| crystal | symmetry | case | method | remark | result | observed |
|---|---|---|---|---|---|---|
| Cu2NOF5 | Cc | - | r2SCAN+rVV10 | - | volume per atom 12.4 Å^3/atom | - |
| hexagonal iron monogermanide | - | (10-13) slab | r2SCAN meta-GGA | - | surface energy per unit area 1.36 J m-2 | - |
| MoLiO3 | Cc | bands: r2scan, kelvin: 600 | r2SCAN+DMFT on the frontier bands at 600 K, paramagnetic | - | paramagnetic band gap from DMFT on the frontier bands 0.0 eV; long-lived μ_loc (DMFT, frontier bands) 0.50 Bohr magnetons | - |
| TaSc2FeS6 | P2_1/m | - | r2SCAN+rVV10 | - | calculated bandgap energy 0.00 eV | - |
| rocksaline WMgN2 | - | - | HSE06 hybrid DFT | - | calculated bandgap energy 1.59 eV | - |
| Mg2V5O8 | P42/mmc | - | r2SCAN+U | - | B0 189 GPa | - |
| InSr2O3I | P4/nmm | - | r2SCAN+rVV10 | - | mass density 5.52 g/cm3; energy above the convex hull of competing phases 30 meV per atom; cohesive energy per atom 4.79 eV/atom | - |
| Ni2CoS6 | Pbca | - | r2SCAN meta-GGA | - | mass density 4.56 g/cm3; energy above the convex hull of competing phases 8 meV per atom; cohesive energy per atom 3.96 eV/atom; total DOS at the Fermi energy 0.17 per eV per atom | - |
| RhInSrO4 | P2_1/c | - | r2SCAN meta-GGA | - | formation energy from the elements -1.90 eV/atom | - |
| CuMnOSe | P-3m1 | - | r2SCAN+rVV10 | - | volume per atom 15.5 Å^3/atom | - |
| NbWS4 | P-6m2 | - | r2SCAN meta-GGA | - | modulus of elasticity in shear 27 GPa; Young's modulus E 66 GPa | - |
| CoKCsH3 | P-1 | - | r2SCAN meta-GGA | - | formation energy from the elements -0.14 eV/atom | - |
| cubic calcium titanium trioxide | - | - | HSE06 hybrid DFT | - | calculated bandgap energy 3.41 eV | CaTiO3 (perovskite, Pnma): band gap 3.49 eV (commercial sample) |
| Al7Cu25 | Fm-3m | - | r2SCAN meta-GGA | - | B0 153 GPa | - |
| Li2Ni2S3O12 | C2/c | - | r2SCAN+U | - | largest atomic magnetic moment 1.74 Bohr magnetons; spontaneous magnetization 0.00 T; ferromagnetic stabilization energy relative to the lowest competing magnetic order -6 meV per magnetic atom | - |
| Cu3TiSi3 | P-1 | - | r2SCAN meta-GGA | - | mass density 5.93 g/cm3; energy above the convex hull of competing phases 29 meV per atom; cohesive energy per atom 4.59 eV/atom; total DOS at the Fermi energy 0.27 per eV per atom | - |
| Nb2SrO5 | Pmmm | - | r2SCAN meta-GGA | - | volume per atom 13.1 Å^3/atom | - |
| TaAs (tantalum monoarsenide) | I4_1md | - | r2SCAN+rVV10 | - | magnetic moment 0.00 μ_B/atom | - |
| FeSe (ferrous selenide) | P4/nmm | - | r2SCAN meta-GGA | - | B0 19 GPa | bulk modulus 31 GPa (high-resolution neutron powder diffraction) |
| CrBF6 | C2/m | - | r2SCAN+U | - | mass density 3.03 g/cm3; energy above the convex hull of competing phases 20 meV per atom | - |
| GaPd4Sc2Ge | P4/mmm | - | r2SCAN meta-GGA | - | formation energy from the elements -0.83 eV/atom | - |
| MnCeCl6 | P2/c | - | r2SCAN+U | - | formation energy from the elements -1.92 eV/atom | - |
| NbCuSiSb | Pmmn | - | r2SCAN+rVV10 | - | calculated bandgap energy 0.00 eV | - |
| Pd8NiSr3 | P-6m2 | - | DFT (PBEsol) | the magnetic order is undecided | magnetic moment 0.05 μ_B/atom | - |
| Sb2SiTe4 | R-3m | - | HSE06 hybrid DFT | - | calculated direct band gap 0.28 eV | - |
| NbMn4Si2 | P42/mnm | - | r2SCAN meta-GGA | - | spin-spiral energy gain over the lowest collinear state 0.0 meV per magnetic atom; magnitude of the spin-spiral wave vector q 0 ° per nm; deviation from collinearity of the nearest mutually rotated spins in the spin spiral 0.00 °; relative reduction in the energy cost of a spin twist due to competing magnetic couplings 60 % | - |
| CuLuO3 | Pnma | - | r2SCAN+U | - | magnetic moment 0.00 μ_B/atom | - |
| VMgSiO4 | Imma | - | r2SCAN meta-GGA | - | largest atomic magnetic moment 2.07 Bohr magnetons; spontaneous magnetization 0.00 T; ferromagnetic stabilization energy relative to the lowest competing magnetic order -306 meV per magnetic atom | - |
| FeV(BO3)2 | R-3 | - | HSE06 hybrid DFT | - | magnetic moment 0.30 μ_B/atom | - |
| Th2GaAs | I41/amd | (001) surface | r2SCAN+rVV10 | - | surface energy per unit area 1.07 J m-2 | - |
| PdBi2O4 | P2_1/c | - | r2SCAN+rVV10 | - | formation energy from the elements -1.15 eV/atom | - |
| Cd4TeSe3 | Pmm2 | reaction: release_Se | the RPA on a reaction (on r2SCAN's orbitals) | - | reaction energy ΔEr for liberating Se(s) at the RPA level 1.45 eV per Se atom | - |